First-principles data

Hf₂SeTe₃ [Pm], nanosheet, 1-layer slab; rVV10; vacuum work function: 4.86 eV
Hf₄CN₃ [P4/mmm], (110) surface plane, 4.5 Å thick; HSE12s; vacuum work function: 2.87 eV
MgPt₂Ga [P6₃/mmc], (112̄0) surface plane, 10.6 Å thick; rev-vdW-DF2; vacuum work function: 4.79 eV
CoTeI, sheet; r2SCAN; vacuum work function: 5.28 eV